Simulation summary

Formula; Symmetry; Case; Functional; Remark; Result
Pt(MeCp)Me3 adsorbed on TiN(111), with a full layer of O in the places of the next N; -; coverage 1.08 per nm², intact; r2SCAN+rVV10; "an idealized termination; a bond of the surface opens"; "Q_Bader(adsorbate), net 0.18 e; adsorption-induced work function change -2.96 eV"
AB-type thermal ALD of Ru on Ru(101̄5) (A = Ru(1,3-butadiene)(PhEt), B = HCOOH); -; doses: 10 Pa for 2 s then 100 Pa for 10 s, with 5 s purges, PhEt: ethylbenzene; a mean-field microkinetic model on r2SCAN+rVV10//rev-vdW-DF2 (worse than guessing on published processes); "this model missed its lab check; every site acts as a step edge in the model; the precursor already loosens a ligand as it lands; the model has no sink for the precursor's carbon, so any that stays limits growth; no sign that the precursor is stable; near this end, a gap in growth may be false, as a full layer can jam in the model; near this end, the cycles swing, perhaps falsely, and their mean is taken"; top of the ALD temperature window over a 50 to 400 °C sweep 350 °C
alpha-quartz SiO2; P3221; N on O's site next to P on Si's site, charge -1, spin 1/2, about C1 symmetry, nucleus: O with 1 Si at 1.60 Å and 1 P at 1.71 Å, 1.71 Å from the atom with the most spin; HSE06 hybrid DFT; this charge is never the stable one; "isotropic part of the ¹⁷O hyperfine tensor -114 MHz; ¹⁷O anisotropic hfi parameter (A∥ − a)/2 -28.9 MHz; eQV_zz/h at the ¹⁷O nucleus -5.60 MHz; η 0.48; Voronoi spin population of the atom 0.176 electrons; s-orbital spin population in the atom's PAW sphere 0.013 electrons"
Cu (100), bare; -; reaction BuSH → SH* + C4H9* (BuSH = butanethiol), 1.01 nm² cell, gas at 10 Pa; transition-state theory on optB88-vdW//r2SCAN+rVV10; "r2SCAN+rVV10 missed its lab check on sticking probabilities; the product can fall back, so it assumes a further step that takes 1 s; with estimated vibrations"; "log10 of the site-normalised net rate (s⁻¹) at 150 °C, parallel reactions not considered 0.6; log10 of the site-normalised net rate (s⁻¹) at 250 °C, parallel reactions not considered -1.9; log10 of the site-normalised net rate (s⁻¹) at 350 °C, parallel reactions not considered -3.7; log10 of the site-normalised net rate (s⁻¹) at 450 °C, parallel reactions not considered -5.0"
amorphous In-Zn oxide (In:Zn = 1:1); -; "Zn atom (bonded to 4 O; 3.69 Å from the defect) at an O vacancy (charge 0; the missing O was bonded to 2 In and 1 Zn; nearest metals In at 1.7 Å, Zn at 1.7 Å, In at 1.8 Å, Zn at 3.4 Å and Zn at 3.5 Å)"; r2SCAN meta-GGA; "not checked against measurements; a learned potential made the glass; with the core hole its sign may differ"; "initial-state Zn 1s core-level binding energy shift relative to the Zn average in the defect-free film 0.15 eV; initial-state Zn 1s core-level shift (CLS) from the same atom's binding energy in the pristine structure 0.06 eV"
Al(N(CH₃)₂)F₂ adsorbed on Al/Co-terminated CoAl(110); -; -; detailed balance with unit sticking on rev-vdW-DF2; this method missed its lab check on binding energies; "base-10 logarithm of the desorption rate constant in s⁻¹ at 200 °C -4.7; base-10 logarithm of the desorption rate constant in s⁻¹ at 300 °C -0.7; base-10 logarithm of the desorption rate constant in s⁻¹ at 400 °C 2.0"
ScOsGe; P6̄2m; r2SCAN structure; LAK; -; "ρλ along the a axis at constant λ 311 ×10⁻¹⁶ Ω m²; (ρ₀λ)_c, constant mean free path 14.1 ×10⁻¹⁶ Ω m²; ρ_0λ from the directionally averaged conductivity in the constant-mean-free-path approximation 38.8 ×10⁻¹⁶ Ω m²"
4H-SiC; P6₃mc; (V_Si–Fᵢ) defect complex, 4H polytype, charge 0, spin 3/2, on the hexagonal site of Si, about Cs symmetry, nucleus: F with 1 C at 1.44 Å, part of the defect, 2.45 Å from the atom with the most spin; r2SCAN on HSE06 geometries; "a state with opposed spins is lower; not HSE06's ground state; in a test radical the isotropic part was over 25% off the all-electron value"; "isotropic ¹⁹F hyperfine coupling constant 381 MHz; ¹⁹F axial hyperfine parameter (A∥ − a_iso)/2 -19.2 MHz"
NiCl₂(101̄4) with one added NiCl₂ unit; -; reaction Ni(NH3)2* + 2 Cl* → NiCl2(NH3)2(g) at the added Ni atom (originally bonded to 4 Cl), 1.44 nm² cell; ωB97M-V//r2SCAN+rVV10; "not checked against measurements; another spin state is close in energy"; energy change on desorption of the etch product 2.22 eV
Σ3 (445̄)/(2̄2̄7)[11̄0] ATGB in fcc Ir; -; -; DFT (PBEsol); the same calculation in r2SCAN missed its lab check; grain-boundary energy, γ_GB 1.568 J m-2
CF₂CCHC(CF₂)OH adsorbed on Al-terminated theta-CuAl₂(001); -; -; rev-vdW-DF2; some starts fell apart, so it may be short-lived; "adsorption zero-point energy difference, adsorbed minus free state -0.05 eV; adsorbate net charge from Bader charge analysis -2.99 e; ΔWF on adsorption, 1.83 nm² per adsorbate 0.60 eV; highest harmonic wavenumber of the adsorbate 3157 cm-1"
amorphous InGaZnO₄ cooled from the melt at 3 K/ps; -; "O atom (bonded to 1 In, 1 Ga and 1 Zn; 2.74 Å from the defect) at interstitial H (charge +1; as a hydroxyl; nearest metals In at 2.6 Å, Zn at 2.6 Å, In at 2.6 Å, Ga at 2.7 Å and Zn at 2.9 Å)"; r2SCAN meta-GGA; "not checked against measurements; a learned potential made the glass; includes a lasting rearrangement of the glass; without the cell's charged background, about 0.2 eV higher per unit of positive charge; with the core hole its sign may differ"; "initial-state O 1s core-level binding energy shift relative to the O average in the defect-free film -0.35 eV; initial-state O 1s core-level shift (CLS) from the same atom's binding energy in the pristine structure -0.10 eV"